[DFT (PBE)] cadmium sulphide (CdS) (I-4m2, No. 119), Mn at the Cd position (Mn_Cd), 25% Mn doping, +2% biaxial strain in the (001) plane: lattice parameter a = 4.275 angstrom, lattice parameter c = 5.522 angstrom, avg. dopant–NN distance (4 neighbors) = 2.431 angstrom, change in average atomic volume = -4.061 %
[r2SCAN meta-GGA] rock-salt hafnium carbide (Fm-3m, No. 225), Zr at the Hf position (Zr_Hf), 1 out of 16 (remark: doubtful): electronic DOS in a window of about ±0.4 eV centered on the Fermi energy = 0.120 states/eV per atom
[MACE-MPA-0 (machine-learned potential)] WTaCO (P3m1, No. 156): volume per atom = 12.6 Å³/atom
[rev-vdW-DF2] AlPS4 (I222), I substituting for S, 6.25% I: lattice parameter a = 5.580 angstrom, unit-cell parameter b = 5.746 angstrom, lattice parameter c = 9.485 angstrom, avg. dopant–NN distance (2 neighbors) = 2.794 angstrom, change in average atomic volume = 5.044 %
[DFT (PBEsol)] Cr2VCs3F12 (Amm2, No. 38): mass per unit volume = 4.218 g/cm^3, mean NN distance = 2.091 angstrom, lattice parameter a = 3.878 angstrom, unit-cell parameter b = 16.58 angstrom, lattice parameter c = 9.570 angstrom, mean V–neighbor distance (6 nearest neighbors) = 1.922 angstrom
[DFT (PBEsol)] vacancy-ordered double perovskite Rb2PtCl6 (Fm-3m), Ba substituting for Rb, 1 in 8: lattice parameter a = 9.795 angstrom, avg. dopant–NN distance (12 neighbors) = 3.355 angstrom, change in average atomic volume = -2.693 %
[DFT (PBEsol)] NbCuCs2Se4 (Fddd, No. 70), Zn at the Cu position (Zn_Cu), dopant: Zn, 25%: theoretical largest eigenvalue gap in the neighborhood of the Fermi level = 1.503 eV, theoretical energy gap between occupied and unoccupied states = 0.047 eV
[rev-vdW-DF2] AlSc3Ga2B2N8 (C2, No. 5): hole eff. mass (directional harmonic avg.) = 1.239 m₀
[revPBE] RhLaGe3 (I4mm, No. 107) (remark: doubtful: it includes the strain energy of another functional's geometry): E_form = -0.74 eV atom⁻¹
[DFT (PBEsol)] (100)-oriented IrSbTe surface (Pca21, No. 29), 9.6 Å thick layer: CBM depth below vacuum = 4.71 eV
[DFT (PBE)] Pd6Si2Ge (P-6): volume per atom = 14.8 Å³/atom
[r2SCAN meta-GGA] D019 GaTi3, neutral vacancy on the Ti sublattice (V_Ti), 24-site supercell, μ_Ti at the Ti-rich limit: ΔEf = 2.02 eV
[DFT (PBEsol)] ruthenium diboride (RuB2) (Pmmn, No. 59), (100) surface, 7.1 Å thick layer: mean NN distance = 1.881 angstrom, slab thickness d between the centres of the outermost atoms = 5.555 angstrom, minimum interatomic distance = 1.711 angstrom
[HSE06 hybrid DFT] diamond-cubic Ge (Fd-3m), (111) surface, 16.6 Å film, hydrogen-capped: IP = 4.74 eV
[r2SCAN+D3(BJ)] Hg3Li (P63/mmc, No. 194), neutral Hg antisite on the Li site (Hg_Li), 24-site supercell (remark: doubtful): electronic DOS in a window of about ±0.4 eV centered on the Fermi energy = 0.251 states/eV per atom
[AM05] (010)-oriented MoVH surface (Cm, No. 8), 4.7 Å thick layer: work function = 3.43 eV